formula & symmetry & case & expt. & theory & result \\
\hline
ErCo2B2 & Fddd & - & - & DFT-PBE & crystal density 8.57 g cm⁻³; energy above the lowest-energy combination of other phases 55 meV per atom; DOS at the Fermi level 0.44 per eV per atom \\
VMnOs$_{4}$Ge$_{2}$ & P4/mmm & - & - & DFT-r2SCAN & crystal density 15.43 g cm⁻³; energy above the lowest-energy combination of other phases 73 meV per atom; cohesive energy per atom 6.09 eV/atom; DOS at the Fermi level 0.42 per eV per atom \\
Fe2P-type Pt2Ge & P-62m & - & - & DFT-r2SCAN & crystal density 16.55 g cm⁻³; energy above the lowest-energy combination of other phases 68 meV per atom; cohesive energy per atom 5.44 eV/atom; DOS at the Fermi level 0.19 per eV per atom \\
NaMn(SO4)F & C2/c & - & - & DFT-r2SCAN & crystal density 3.24 g cm⁻³; energy above the lowest-energy combination of other phases -5 meV per atom; cohesive energy per atom 4.50 eV/atom \\
MoH & P63/mmc & - & - & DFT-PBE & crystal density 9.13 g cm⁻³; energy above the lowest-energy combination of other phases -10 meV per atom; cohesive energy per atom 4.30 eV/atom; DOS at the Fermi level 0.41 per eV per atom \\
CoSb3 & Im-3 & - & density = 7.64 g/cm³ (skutterudite) & DFT-r2SCAN & crystal density 7.59 g cm⁻³; energy above the lowest-energy combination of other phases -74 meV per atom; cohesive energy per atom 3.23 eV/atom \\
NaCuTe & P4/nmm & - & - & r2SCAN+rVV10 & crystal density 5.36 g cm⁻³; energy above the lowest-energy combination of other phases 28 meV per atom; cohesive energy per atom 3.15 eV/atom \\
Cs$_{2}$CuAuI$_{6}$ & I4/mmm & - & - & r2SCAN+rVV10 & crystal density 5.45 g cm⁻³; energy above the lowest-energy combination of other phases -2 meV per atom; cohesive energy per atom 2.63 eV/atom \\
TlCaI$_{3}$ & Cmcm & - & - & DFT-PBE & crystal density 4.99 g cm⁻³; energy above the lowest-energy combination of other phases 14 meV per atom; cohesive energy per atom 2.82 eV/atom \\
CaGeSiO$_{5}$ & C2/c & - & - & DFT-r2SCAN & crystal density 4.24 g cm⁻³; cohesive energy per atom 5.85 eV/atom \\
SnTe$_{2}$S$_{6}$ & P$\bar{3}$ & - & - & r2SCAN+rVV10 & crystal density 4.12 g cm⁻³; energy above the lowest-energy combination of other phases 36 meV per atom; cohesive energy per atom 3.13 eV/atom \\
Re$_{4}$Os$_{5}$Pd & Amm2 & - & - & DFT-r2SCAN & crystal density 20.96 g cm⁻³; cohesive energy per atom 7.53 eV/atom; DOS at the Fermi level 0.64 per eV per atom \\
WCoSi & P4$_{1}$22 & no spin & - & DFT-r2SCAN & crystal density 12.48 g cm⁻³; cohesive energy per atom 6.11 eV/atom; DOS at the Fermi level 0.739 per eV per atom \\
AgIrO2 & R-3m & - & - & vdW-DF3-opt2 & crystal density 10.32 g cm⁻³ \\
KCuSe & P6$_{3}$/mmc & - & - & DFT-r2SCAN & crystal density 4.18 g cm⁻³; energy above the lowest-energy combination of other phases 13 meV per atom; cohesive energy per atom 3.23 eV/atom \\
K$_{2}$W$_{3}$Mo$_{3}$Te$_{6}$ & Pm & - & - & r2SCAN+rVV10 & crystal density 7.54 g cm⁻³; energy above the lowest-energy combination of other phases 0 meV per atom; cohesive energy per atom 4.77 eV/atom \\
BeH(BH$_{4}$) & C2 & - & - & DFT-r2SCAN & crystal density 0.68 g cm⁻³; cohesive energy per atom 3.20 eV/atom \\
Ni3Sn-type La$_{3}$Al & P6$_{3}$/mmc & - & density = 5.971 g/cm³ (hexagonal, X-ray density) & DFT-r2SCAN & crystal density 5.95 g cm⁻³; energy above the lowest-energy combination of other phases -26 meV per atom; cohesive energy per atom 4.11 eV/atom; DOS at the Fermi level 1.15 per eV per atom \\
tetragonal double perovskite Sr$_{2}$CaWO$_{6}$ & - & - & - & DFT-r2SCAN & crystal density 5.94 g cm⁻³; energy above the lowest-energy combination of other phases 17 meV per atom; cohesive energy per atom 6.11 eV/atom \\
NaMnFeF$_{7}$ & Imma & - & - & r2SCAN+U & crystal density 3.07 g cm⁻³; energy above the lowest-energy combination of other phases 37 meV per atom \\
CsAuO2 & Cmcm & - & - & DFT-r2SCAN & crystal density 6.09 g cm⁻³; cohesive energy per atom 3.34 eV/atom \\
Ca$_{2}$BeN$_{2}$ & I4/mmm & - & - & DFT-r2SCAN & crystal density 2.69 g cm⁻³; energy above the lowest-energy combination of other phases -31 meV per atom; cohesive energy per atom 4.65 eV/atom \\
SrRh$_{3}$Pb$_{2}$ & P6/mmm & - & - & DFT-r2SCAN & crystal density 10.42 g cm⁻³; energy above the lowest-energy combination of other phases 34 meV per atom; cohesive energy per atom 4.26 eV/atom; DOS at the Fermi level 0.42 per eV per atom \\
SrCuN & P-6m2 & - & - & DFT-r2SCAN & crystal density 6.04 g cm⁻³; energy above the lowest-energy combination of other phases 403 meV per atom; cohesive energy per atom 3.64 eV/atom; DOS at the Fermi level 0.04 per eV per atom \\